{"compound": "the gas-phase dissociative electron attachment e⁻ + SnH3(SH) → SnH3 + SH⁻", "method": "CCSD(T)//ωB97X-D3(BJ)", "remark": "not checked against measurements", "Eth (thermochemical, 0 K) [eV]": 0.84}
{"compound": "gas-phase ion-pair formation e⁻ + Hf(MeCp)2Me → Hf(MeCp)2⁺ + CH3⁻ + e⁻", "method": "B2GP-PLYP-D3(BJ)//ωB97X-D3(BJ)", "remark": "not checked against measurements", "Eth (thermochemical, 0 K) [eV]": 8.44}